According to PBEsol on HSE06 geometries, zirconium on the magnesium site in B1 MgO (charge 0, spin 1, about D4h symmetry) (remark: a mean over unlike nuclei or directions) has a net spin on all the Mg atoms of 0.30 electrons, a net spin on all the O atoms of 0.57 electrons and a net spin on all the Zr atoms of 1.12 electrons.
At the HSE06 level, the complex formed by magnesium on the zirconium site and niobium on the zirconium site in monoclinic ZrO2 [P21/c] (charge -2, spin 1/2, about C1 symmetry) shows a net spin on all the Mg atoms of 0.00 electrons, a net spin on all the Nb atoms of 0.76 electrons, a net spin on all the O atoms of 0.19 electrons and a net spin on all the Zr atoms of 0.06 electrons.